DFT results

crystal & space group & case & experimental value & theory & remark & result \\
\hline
Ta2Ge3 & C2/m & - & - & r2SCAN & - & density 11.68 g/cm³; mean distance to the nearest neighbour 2.659 Å; lattice constant a 9.276 Å; lattice constant b 3.625 Å; lattice constant c 6.538 Å; β of the conventional cell 131.4 ° \\
cubic NSc & - & - & formation enthalpy = -285 kJ/mol (298 K) & r2SCAN & - & energy of formation -2.2 eV/atom \\
Cl3Si & R-3 & - & - & rev-vdW-DF2 & - & hole mass (harmonic mean over directions) 2.395 m_e \\
Ba2Cu3FeGa10 & Cm & at 10 GPa & - & r2SCAN & - & density of states within about 0.4 eV of the Fermi level 0.331 states/eV per atom \\
GaSCl & Amm2 & +1.5% biaxial strain in the (001) plane & - & HSE06+BSE & - & binding energy of the lowest direct exciton 0.926 eV; energy of the lowest bright exciton 3.507 eV; refractive index at 589 nm with excitons 2.146 \\
Au2Ni & C2/m & - & - & r2SCAN & doubtful & volume 15 Å³/atom \\
CoIr2Nb & P4/mmm & - & - & r2SCAN & - & density of states within about 0.2 eV of the Fermi level 0.449 states/eV per atom; mean Fermi velocity 5.171 10⁵ m/s; shear modulus (Hill average) 184.3 GPa; Young's modulus (Hill average) 460.9 GPa; elastic constant C11 498.7 GPa; elastic constant C12 197.5 GPa \\
Ca2Ir3Sn & R-3m & - & - & vdW-DF-cx & doubtful: it includes the strain energy of another functional's geometry & energy of formation -0.4 eV/atom \\
Ti6CrSb2 & Amm2 & - & - & MACE-MPA-0 (machine-learned potential) & doubtful: it relaxed to a cell whose proportions differ from the given one's by over 8% & energy of formation -0.3 eV/atom \\
Al3C2NTi9 & P-3m1 & -3.6% biaxial strain in the (10-10) plane, other dimensions held & - & MACE-MPA-0 (machine-learned potential) & - & energy relative to the unstrained cell 49.08 meV/atom; mean in-plane stress, positive in tension -17.29 GPa \\
Cr3AgS8 & C2/m & - & - & r2SCAN & - & density of states within about 0.4 eV of the Fermi level 0.297 states/eV per atom; spin polarisation near the Fermi level 54.89 %; largest spin moment on one atom 2.855 μB \\
IrLaO6Sb & P312 & -3% biaxial strain in the (0001) plane & - & PBEsol & - & reflectance at 589 nm 18.21 %; refractive index at 589 nm 2.484; extinction coefficient at 589 nm 0.099; refractive index at 193 nm 2.442; extinction coefficient at 193 nm 1.455 \\